HSE06 hybrid DFT run on C₄H₈Cl₂NpO₃ [C2/c, monoclinic] finished: sizes of the largest moments within atomic spheres (Np) = 0.79 μB
r2SCAN meta-GGA run on BeLuKS₃ [Cmcm, orthorhombic] finished: volume = 22.6 Å³ per atom
HSE06 hybrid DFT run on C15H21N2P [P-1] finished: calculated least direct gap = 4.38 eV, calculated band gap with spin-orbit coupling = 4.36 eV
r2SCAN+rVV10 shifted to the HSE06 gap run on C₆H₁₂MnN₈O₂ [C2/c, monoclinic] finished: refractive index at 589 nm (at 42° from a) = 1.56, refractive index at 589 nm (at 45° from c) = 1.78, refractive index at 589 nm (along b) = 2.07